According to PBE0-D3(BJ)/SMD//B3LYP-D4, the aqueous cleavage of the Si-H bond of Si(OSiH3)2(SiH3)-H (a cluster model of silicon's native oxide) by HF2⁻ (3 further explicit waters, etchant at 1 mol/L, associative path) (remark: this method missed its lab check) has a Gibbs free energy of the reactant complex relative to the separated reactants at 25 °C of 38.5 kJ mol⁻¹, a ΔG_TS1 referenced to the separate reactants (Si–O bond making and H transfer, T = 25 °C) of 81.4 kJ mol⁻¹, a G(first intermediate, adduct) − G(separated reactants) at 25 °C of 76.3 kJ mol⁻¹, a Gibbs energy of the second transition state relative to the separated reactants (Si-F forms, Si-O breaks and H transfer, 25 °C) of 107.0 kJ/mol, a relative free energy at 25 °C of the adduct formed as the second intermediate, with the sum of the isolated reactants set to zero of 39.2 kJ mol⁻¹ and a Gibbs energy of the third transition state relative to the separated reactants (Si-H breaks and H transfer, 25 °C) of 60.8 kJ/mol. According to ωB97M-V//PBE0-D3(BJ), the gas-phase reaction SiH2(NHtBu)2 + HF → SiH2F(NHtBu) + tBuNH2 (remark: not checked against measurements; the barrier from the reactants' complex may be much higher) has a one-step barrier height in enthalpy at 298 K with respect to the free reactants of 2.9 kJ mol⁻¹, a Δ‡G (one step, 298 K, 1 bar, from separated reactants) of 47 kJ mol⁻¹, a Δ‡G (one step, 500 K, 1 bar, from separated reactants) of 79 kJ mol⁻¹ and a Δ‡G (one step, 700 K, 1 bar, from separated reactants) of 111 kJ mol⁻¹. According to r2SCAN-D4//PBE0-D3(BJ), the gas-phase reaction GeH3Et → GeH2 + C2H6 (remark: the same calculation in ωB97M-V missed its lab check) has a ΔH^‡(298 K), single step of 225.2 kJ mol⁻¹. At the ωB97X-D3(BJ) level, gaseous [(ZnF2)2]⁻ (doublet, rearranged, anion of: zinc difluoride dimer) shows an energy of zero-point vibrations of 0.213 eV, a lowest harmonic vibrational wavenumber of 103 cm-1 and a highest normal-mode frequency (harmonic) of 570 cm-1. According to scalar-relativistic MP2, an isolated neutral Zr–La atom pair (lowest electronic state found, head-on collision, by centre-of-mass energy) (remark: not checked against measurements; far from CCSD(T), as second order isn't enough) has an internuclear separation at closest approach for E = 1 eV of 1.938 Å, an internuclear separation at closest approach for E = 3 eV of 1.870 Å and an internuclear separation at closest approach for E = 10 eV of 1.722 Å. At the ωB97M-V/SMD//B3LYP-D4 level, TS1 for Y–O cleavage by HCl in the Y₂O₃ cluster model YF₂(H₂O)-OY(OH)₂(H₂O) in aqueous solution (3 further explicit waters, etchant at 1 mol/L, its parts already together, a path on which the metal first binds the new group; at this point: Y-Cl forms) shows an Y(central)–O(leaving) Wiberg index of 0.42, an intrinsic atomic orbital (IAO) charge on the Y center of 1.47 e, an IAO charge on the leaving O of -0.84 e and a WBI(Y–Cl, forming) of 0.18. At the r2SCAN level, O_i in amorphous InGaZnO₄ (at a site where it rests at charge 0 as a peroxide ion, with O bonded to In at 2.15 Å, Ga at 2.20 Å, In at 2.30 Å, and O bonded to Ga at 1.95 Å, Zn at 2.13 Å) (remark: a learned potential made the glass; not checked against measurements, and a related check on crystals missed; a single hole may be bound too weakly; one site in one model; includes a lasting rearrangement of the glass) shows an effective correlation energy U_eff of -0.67 eV. At the RPBE on PBEsol geometries level, substitutional Pt on the Al site at the 1/2⟨110⟩ edge dislocation in aluminium [Fm3̄m] (Burgers vector 1/2⟨110⟩, line along ⟨112⟩, glide plane (111), one defect per 9.8 Å of line) (remark: the same calculation in r2SCAN missed its lab check) shows a binding energy to the dislocation (positive = attractive) of 0.24 eV. At the HSE06 on r2SCAN geometries (VASP) level, substitutional P on the C site at the (5,3) triple Shockley stacking fault on the (0001) plane in carborundum [P6₃mc] (4H polytype, Zhdanov numbers counted towards the Si face, charge +1, relative to its cubic site in the bulk on the polar fault's lower-energy side) (remark: not checked against measurements; uncertain by about 0.01 eV from the potential step across the fault) shows an E_seg (cubic stacking, 0.9 Å from the fault midplane toward the cation face) of 0.228 eV, a segregation energy E_seg (negative if favorable) in locally cubic stacking, 1.6 Å from the fault center on the anion-face side of 0.166 eV and a segregation energy E_seg (negative if favorable) in locally cubic stacking, 4.1 Å from the fault center on the anion-face side of 0.100 eV. According to transition-state theory on optB88-vdW//r2SCAN+rVV10, the reaction O-H* + Ru(EtCp)(NC4H4) → O-Ru(NC4H4)* + EtCpH (Ru(EtCp)(NC4H4) = (ethylcyclopentadienyl)(pyrrolyl)ruthenium) on TiN(111) capped by 1 ML O in the next-layer N positions, with one in three O bearing H (0.93 nm² cell, gas at 10 Pa) (remark: r2SCAN+rVV10 missed its lab check on sticking probabilities; the path was followed in a higher electronic state; with estimated vibrations) has a common logarithm of the forward reaction rate coefficient (per second, from the adsorbed state) at 250 °C of -8.9. According to optB88-vdW//rev-vdW-DF2, the reaction CCCHCHCC* → CHCHCC* + C2* on Si/Ti-terminated C54-TiSi2(131) (axes a < b < c) (remark: the same calculation in rev-vdW-DF2 missed its lab check; the saddle has no imaginary mode on a rigid slab; a much lower path may exist; the saddle is mainly another motion than the bond's breaking) has an activation barrier relative to the adsorbed reactant of 1.69 eV. At the r2SCAN-D4//PBE0-D3(BJ) level, the gas-phase reaction Zn(C2H5)(dmap) → Zn(C2H5)(CH3) + CH3N(CH3)CH2CHO (dmap: 1-dimethylamino-2-propoxide) (remark: not checked against measurements) shows an enthalpy of reaction at 298 K of 158.7 kJ mol⁻¹. According to r2SCAN+rVV10, the reaction Ru(chd)(CO)3 → C9H7O3Ru* + H* (by C-H scission; Ru(chd)(CO)3 = tricarbonyl(1,3-cyclohexadiene)ruthenium) at a full inhibitor layer of ethanol (bound by EtOH → C2H5O* + ½ H2; 5.7 per nm²) on bare Ru(0001) (1.57 nm² cell) (remark: not checked against measurements; no path to this product was searched; the inhibitors move aside, over an unknown barrier) has a ΔEr for forming the adsorbed products from the non-interacting reactants of -1.92 eV. According to r2SCAN+rVV10, an O atom (in H2O; bonded to 2 H, and to Ir of the surface; donating an H bond to O) of reacted H2O2 (split into H2O (on Ir) and O (on Ir)) on bare Ir(111) (coverage 0.98 per nm²) (remark: other products may be lower) has an interatomic distance between bonded O and H atoms of 0.97 Å, a d(O–Ir_surf) of 2.25 Å, a hydrogen-bond distance from the donated H to the O acceptor of 2.25 Å and a z coordinate relative to the highest non-hydrogen atom of the slab without adsorbate of 2.3 Å. At the r2SCAN level, indium monophosphide [F4̄3m] (in compression along [110], other stresses relaxed) (remark: past the first instability in r2SCAN) shows a compressive Cauchy stress at a compressive strain of 14% of 17.0 GPa, a compressive Cauchy stress at a compressive strain of 16% of 20.4 GPa, a compressive Cauchy stress at a compressive strain of 18% of 23.1 GPa, a compressive Cauchy stress at a compressive strain of 19% of 23.8 GPa, a compressive Cauchy stress at a compressive strain of 20% of 23.2 GPa and a compressive Cauchy stress at a compressive strain of 20.5% of 22.4 GPa. At the RPBE ΔSCF on r2SCAN+rVV10 geometries level, a Ti atom (in C6H18N3Ti; bonded to 3 N, and to 3 Cu of the surface) of the adsorbed product of the step Ti(NMe2)4 → Ti(NMe2)3* + NMe2* on bare (111)-oriented copper surface (coverage 1.14 per nm²) (remark: not checked against measurements; the product may have lower forms; less sure for a transition metal in a compound) shows a core-level Ti 2p3/2 binding-energy shift (relative to Ti bonded to 4 N in gaseous Ti(NMe2)4, after adding the adsorbate-free surface's work function) of -0.60 eV.